## bare Cu(100), inhibitor layer of butanethiol (bound by BuSH → C4H9S* + ½ H2), 1.01 nm² cell
r2SCAN+rVV10 results
remark: this method missed its lab check on layers' densities and losses
reaction energy per added molecule from 0 to 1 per nm²: -2.09 eV